DFT results

## amorphous InGaZnO4 of low density (5.53 g/cm³), Ga atom (bonded to 4 O at 1.78 to 1.90 Å), defect-free, quenched sample 7
r2SCAN with semicore states results
remark: such values missed their lab check; a learned potential made the glass
C_Q(⁷¹Ga): -16.4 MHz